Ca2SrAl2As4 in C2/m
functional: PET-MAD-S 1.6 (machine-learned potential)
formation energy: -1.03 eV per atom

ZrPdAuIn in F-43m, +2% biaxial strain in the (111) plane, other dimensions held
functional: PBEsol
density of states within about 0.2 eV of the Fermi level: 0.456 states/eV per atom
mean Fermi velocity: 5.643 10⁵ m/s
energy relative to the unstrained cell: 13.93 meV/atom
mean in-plane stress, positive in tension: 6.199 GPa

In2AlP2As in P3m1, under biaxial strain of +1.6% in the (0001) plane, other dimensions fixed
functional: PBEsol
hole mass (harmonic mean over directions): 0.125 m_e
energy relative to the unstrained cell: 6.144 meV/atom
mean in-plane stress, positive in tension: 2.448 GPa

Ag2GeSSe2 in Cmc21, +2.4% biaxial strain in the (001) plane
functional: HSE06
calculated band gap: 1.28 eV